DFT results

DFT-HSE06 gives an O vacancy (charge +1; the missing O was bonded to 2 In and 1 Ga; nearest metals Ga at 1.8 Å, In at 2.2 Å, In at 2.2 Å, Ga at 3.3 Å and Ga at 3.5 Å) in amorphous In-Ga-Zn oxide (In:Ga:Zn = 1:1:2) (remark: not checked against measurements; a learned potential made the glass; it may ionize in a larger cell) an excess energy over the mean of the next higher and next lower charge states (positive means never the ground state) of 0.48 eV. RPBE//rev-vdW-DF2 predicts that the reaction SiH2Cl2* → SiHCl2* + H* on Si-terminated C54-TiSi2(111) precovered with 10.3 Cl per nm² (1.36 nm² cell) (remark: the surface itself rearranges; the layer rearranges into a lower form than its reference; an adsorbed state may be short-lived; the layer has a lower arrangement that the search missed; counts from the reactant's rearranged layer; the top may be too high, as its layer is in a higher form than the reactant's; may include a further rebuilding of the surface; the reactant is unbound in this method, so this means little) has a reaction barrier measured from the adsorbed reactant of 2.38 eV. transition-state theory on optB88-vdW//r2SCAN+rVV10 predicts that bis(ethylbenzene)molybdenum adsorbed on a full inhibitor layer of pyridine (bound by pyridine → C5H4N* + ½ H2; 4.5 per nm²) on bare TiN(100) (1.78 nm² cell) (remark: not checked against measurements; a structure isn't fully relaxed; its electronic state is in doubt; with estimated vibrations) has an Arrhenius Ea for molecular desorption at 250 °C of 0.76 eV, a log10 of the rate coefficient for molecular desorption in s⁻¹ at 150 °C of 9.3, a log10 of the rate coefficient for molecular desorption in s⁻¹ at 250 °C of 11.1 and a log10 of the rate coefficient for molecular desorption in s⁻¹ at 350 °C of 12.3. DFT-r2SCAN gives a Zn atom (bonded to 4 O; 2.41 Å from the defect) at interstitial H (charge +1; as a hydroxyl; nearest metals Zn at 2.4 Å, Zn at 2.4 Å, In at 2.7 Å, In at 2.7 Å and In at 2.7 Å) in amorphous InGaZnO4 with a low mass density of 5.24 g cm⁻³ (remark: such values missed their lab check; a learned potential made the glass) a ⁶⁷Zn quadrupolar coupling constant C_Q of 18.9 MHz and a η (EFG) of 0.76. r2SCAN+rVV10 predicts that an isolated slab with 6 metal-atom layers built from bulk P21/c Hf0.5Zr0.5O2 in the (100) orientation (Hf and Zr in alternate planes, with 3 H2O taken up on each face per 27 Å² cell) (remark: not checked against measurements) has an average bond length d_avg in cation layer 1 from the surface (mean of both sides of the slab) of 2.138 Å, an average bond length d_avg in cation layer 2 from the surface (mean of both sides of the slab) of 2.136 Å and an average bond length d_avg in cation layer 3 from the surface (mean of both sides of the slab) of 2.135 Å. scalar-relativistic CCSD(T) predicts that a free pair of neutral niobium and ruthenium atoms (lowest electronic state found, relative to the separate atoms) (remark: not checked against measurements) has a pair interaction energy at an interatomic distance of 1 Å of 177.3 eV, a pair interaction energy at an interatomic distance of 1.1 Å of 103.6 eV, a pair interaction energy at an interatomic distance of 1.2 Å of 59.56 eV, a pair interaction energy at an interatomic distance of 1.3 Å of 32.66 eV, a pair interaction energy at an interatomic distance of 1.4 Å of 16.55 eV and a pair interaction energy at an interatomic distance of 1.5 Å of 6.292 eV. LAK on r2SCAN geometries predicts that an In atom (neighbours O at 2.10, 2.12, 2.14, 2.16, 2.20 and 2.48 Å; nearest metal Ga at 2.93 Å; 4.51 Å from the defect) at an O vacancy (charge +1; the missing O was bonded to 1 Ga and 3 Zn; nearest metals Zn at 1.4 Å, Ga at 1.6 Å, Ga at 3.2 Å, Zn at 3.2 Å and Ga at 3.6 Å) in amorphous multicomponent oxide with In, Ga and Zn cations in a mole ratio of 1:3:2 (remark: not checked against measurements; a learned potential made the glass; the isotropic part lacks core polarization; this form is never the stable one in HSE06) has a ¹¹⁵In isotropic hyperfine coupling constant of 16.4 MHz, a principal value of A(¹¹⁵In) with the smallest magnitude of 15.9 MHz, a ¹¹⁵In hyperfine interaction along the principal axis of second-strongest coupling of 16.0 MHz and a largest-magnitude eigenvalue of the In-115 hyperfine matrix of 17.4 MHz. r2SCAN-D4//ωB97X-D3(BJ) predicts that the gas-phase ion-pair formation e⁻ + [CuCl]2 → CuCl⁺ + CuCl⁻ + e⁻ (remark: not checked against measurements) has a 0 K thermochemical threshold energy of 10.64 eV.